{"compound": "amorphous Si₃N₄, surface groups: 4.3 NH₂/nm² + 4.3 NH/nm²", "system": "SiHCl3 adsorbed, 1.16 nm² cell", "method": "transition-state theory on rev-vdW-DF2//r2SCAN+rVV10", "remark": "not checked against measurements; includes a surface proton's move; one patch of a glass that a learned potential made; the slab has a lower form", "Arrhenius Ea for molecular desorption at 250 °C [eV]": 0.74, "log10 of the molecular desorption rate constant in s⁻¹ at 150 °C": 9.2, "log10 of the molecular desorption rate constant in s⁻¹ at 250 °C": 10.9, "log10 of the molecular desorption rate constant in s⁻¹ at 350 °C": 12.0, "log10 of the molecular desorption rate constant in s⁻¹ at 450 °C": 12.8}
{"compound": "*MoOBr₃ → *MoOBr₂ + *Br on Mo₃Si(110) (Si-terminated)", "method": "harmonic transition-state theory on RPBE//rev-vdW-DF2", "remark": "no saddle, as the path falls straight to the products", "log₁₀ of the forward rate constant kf (s⁻¹) at 200 °C": 13.0, "log₁₀ of the forward rate constant kf (s⁻¹) at 300 °C": 13.1, "log₁₀ of the forward rate constant kf (s⁻¹) at 400 °C": 13.1, "common logarithm of the rate constant of the back reaction in s⁻¹ per site, at 300 °C and unit coverages": 8.8}
{"compound": "amorphous In-Ga-Zn oxide (In:Ga:Zn = 5:1:3)", "system": "O atom (neighbours Zn at 2.00 Å (which has 4 O), In at 2.17 Å (6 O), In at 2.17 Å (5 O), In at 2.20 Å (5 O); 2.75 Å from the defect) at an O vacancy (charge +2; the missing O was bonded to 3 In and 1 Zn; nearest metals In at 2.3 Å, In at 2.3 Å, Zn at 2.6 Å, In at 2.6 Å and In at 3.7 Å)", "method": "LAK ΔSCF on r2SCAN geometries", "remark": "not checked against measurements; a learned potential made the glass; without the cell's charged background, about 0.2 eV higher per unit of positive charge", "O 1s core-level binding energy shift relative to the O average in the defect-free film [eV]": 0.07}
{"compound": "RhH(PF₃)₄(g) + 1/3 CH₃CH₂I(g) → Rh(s) + 4 PF₃(g) + 1/6 I2(g) + 2/3 CH₄(g)", "method": "rev-vdW-DF2", "remark": "this method missed its lab check, putting depositions too far uphill", "ZPE-uncorrected reaction energy (electronic energies only) [eV]": 1.48, "ΔG at 200 °C with each gas at 1 bar [eV]": -1.28, "ΔG at 300 °C with each gas at 1 bar [eV]": -1.81, "ΔG at 400 °C with each gas at 1 bar [eV]": -2.32}
{"compound": "clean α-Al₂O₃(0001)", "system": "Al atom (in C4H10AlO; bonded to O and C, and to 3 O of the surface) of reacted AlMe2(OiPr) (split into C4H10AlO (on Al and O) and CH3 (on Al)), coverage 0.73 per nm²", "method": "r2SCAN ΔSCF on r2SCAN+rVV10 geometries", "remark": "not checked against measurements; other products may be lower", "Al 2p3/2 BE shift from Al coordinated to O and 2 C in dimethylaluminum isopropoxide (DMAI) vapor [eV]": 0.57, "initial-state part of the Al 2p3/2 shift (relative to Al bonded to O and 2 C in gaseous AlMe2(OiPr)) [eV]": 1.77, "final-state (screening) part of the Al 2p3/2 shift (relative to Al bonded to O and 2 C in gaseous AlMe2(OiPr)) [eV]": -1.20}
{"compound": "zinc-doped TiO₂ anatase (1 Zn in place of titanium and 1 vacant oxygen site in 8 formula units)", "system": "lowest arrangement found, stress-free, space group Cm, the ideal anatase cell's axes a ≤ b, single domain at 0 K and fixed strain", "method": "GGA-PBEsol", "remark": "the same calculation in r2SCAN+rVV10 missed its lab check; seems to include a switch that may be irreversible; the cell is polar, so this may be a frozen ferroelectric's response", "relative permittivity εr in the b direction from the D–E chord between ±1 MV/cm": 90.4, "induced polarisation along the b axis at 1 MV/cm, in the stiffer sense [μC/cm2]": 3.91, "ESD at 1 MV/cm along b (stiffer bias polarity) [J/cm³]": 1.82, "b-axis polarisation at 1 MV/cm relative to zero field (softer sense) [μC/cm2]": 11.93, "energy-storage density W at E = 1 MV/cm (E ∥ b, softer polarity) [J/cm³]": 4.28}
{"compound": "amorphous InGaZnO4", "system": "O atom (bonded to 2 In and 1 Ga at 1.88 to 2.16 Å), defect-free, quenched sample 5", "method": "LAK on r2SCAN geometries", "remark": "such values missed their lab check; a learned potential made the glass", "NQCC C_Q for ¹⁷O [MHz]": 4.20}
{"compound": "hydrogenated amorphous silicon carbide (SiC:H) with 42% H (modelled as Si40C44H60)", "system": "one CO molecule, at one cell's lowest site, centred 2.3 Å from the nearest atom of the undisturbed glass, closest contact C to H 2.46 Å", "method": "r2SCAN+rVV10", "remark": "not checked against measurements; the glass is a bond-switching model; for the intact gas, which may also react with the glass", "gas insertion energy E_ins (w.r.t. the free gas, negative for binding) [eV]": -0.09, "zero-point energy correction to the solution energy [eV]": 0.04}